compound	theory	remark	valence offset (film less substrate) [eV]	conduction offset (film less substrate) [eV]
P4/mmm Ca3BN3(110) on R3m MoS2(0001)	r2SCAN+rVV10 with HSE06 band edges	-	0.808	0.688
CaH2 (001) grown on CsBr (110), fit 2	r2SCAN+rVV10 with HSE06 band edges	-	1.43	-0.00861
V2MoO8 (010) grown on TiO2 (110) (P42/mnm)	r2SCAN+rVV10 with HSE06 band edges	-	-0.0265	-1.45
BaZrN2 (001) grown on tetragonal BaTiO3 (100)	r2SCAN+rVV10 with HSE06 band edges	-	0.914	-0.387
Ima2 Sr2In2O5(100) on P-4m2 InGaP2(100) [zincblende (110)]	r2SCAN+rVV10 with HSE06 band edges	-	-0.851	-0.333
rhombohedral Al2O3 (11-23) grown on Ba4As2O (001)	r2SCAN+rVV10 with HSE06 band edges	-	-3.96	3.11
Pmc21 AlInN2(110) [wurtzite (10-10)] on P42/mnm TiO2(101)	r2SCAN+rVV10 with HSE06 band edges	-	1.52	0.662
Sr2NI (10-14) grown on Ag2SiO3 (011)	r2SCAN+rVV10 with HSE06 band edges	-	1.04	1.82
ThOS (001) grown on AlAs (100)	r2SCAN+rVV10 with HSE06 band edges	-	-1.77	-1.90
trigonal GeO2 (10-10) grown on cubic ZrO2 (110)	r2SCAN+rVV10 with HSE06 band edges	-	-0.717	-0.280
Rb2PtS2 (011) grown on ZrS3 (001)	r2SCAN+rVV10 with HSE06 band edges	-	1.23	1.67
ZnSnP2 (110) grown on AlInP2 (100) [zincblende (110)]	r2SCAN+rVV10 with HSE06 band edges	-	0.312	-0.158
cubic GeTe (110) grown on B2O3 (01-11)	r2SCAN+rVV10 with HSE06 band edges	-	5.11	-3.12
F-43m NbFeSb(110) on Pm-3m BaSnO3(110)	r2SCAN+rVV10 with HSE06 band edges	-	2.58	1.25
SrF2 (110) grown on CuInS2 (110)	r2SCAN+rVV10 with HSE06 band edges	-	-4.88	3.00
CdCl2 (0001) grown on Bi2Te3 (0001)	r2SCAN+rVV10 with HSE06 band edges	-	-3.41	1.19
SrO (100) grown on PbTe (100)	r2SCAN+rVV10 with HSE06 band edges	-	-1.17	3.22
cubic HfO2 (111) grown on Ge2Sb2Te5 (0001)	r2SCAN+rVV10 with HSE06 band edges	-	-2.79	2.31
HgCdTe2 (112) [zincblende (110)] grown on BeSe (110)	r2SCAN+rVV10 with HSE06 band edges	-	0.924	-1.98
La3TaO7 (100) grown on Cu2ZnSnS4 (001)	r2SCAN+rVV10 with HSE06 band edges	-	-1.80	1.80
KErS2 (10-14) grown on BeO2H2 (011)	r2SCAN+rVV10 with HSE06 band edges	4f levels left out	2.49	-1.91
I41/amd Mg2NF(001) on P63/mmc WSe2(0001)	r2SCAN+rVV10 with HSE06 band edges	-	0.114	2.37
trigonal SiO2 (10-10) grown on trigonal Pr2O3 (01-11)	r2SCAN+rVV10 with HSE06 band edges	4f levels left out	-1.47	1.20
BaTiSi3O9 (11-20) grown on Ta3N5 (110)	r2SCAN+rVV10 with HSE06 band edges	-	-2.37	0.457